Calculated properties

DFT-r2SCAN run on BaMg₃In₂ [C2/m] finished: shear modulus G = 16.4 GPa, modulus of elasticity in tension = 42.5 GPa, Poisson coefficient = 0.30, density ρ = 4.18 g/cm3, bulk modulus = 35.2 GPa, Ranganathan–Ostoja-Starzewski anisotropy index = 2.4
DFT-r2SCAN run on Rh₈Zn [I4/mmm] finished: volume per atom = 13.8 A^3/atom
DFT-r2SCAN run on BaZnSn₃ [I4mm] finished: Fermi-level DOS including spin-orbit effects = 0.34 per eV per atom
DFT-r2SCAN run on scandium oxide fluoride [Fddd] finished: n-type DOS effective mass = 3.2 m₀, CB effective density of states at 300 K = 1.5e+20 cm^-3, energy offset of the second conduction band from the first = 0.00 eV, hole mass = 2.2 m₀, effective hole mass for density of states calculations = 8.6 m₀, NV (300 K) = 6.3e+20 cm^-3
r2SCAN+U run on Li₂Co₃MnO₈ [C2/m] finished: dNN(Co–O) = 1.87 Å, dNN(Li–O) = 1.89 Å, dNN(Mn–O) = 1.89 Å
r2SCAN+SOC run on Fr₂Ag₂HfSe₄ [C222] finished: valence-band spin-splitting energy = 18 meV, energy separation of the spin-split conduction bands = 0.00 meV
DFT-r2SCAN run on ScHfCoSi₂ [C2/m] finished: formation energy from the elements = -0.83 eV per atom
DFT-r2SCAN run on KPt(PO₄)₂ [P3̄] finished: Pt local moment = 0.23 μ_B